Calculated properties

When In4Al3As2Sb5 in R3m is calculated with HISS, the calculated band-gap energy is 0.5 eV.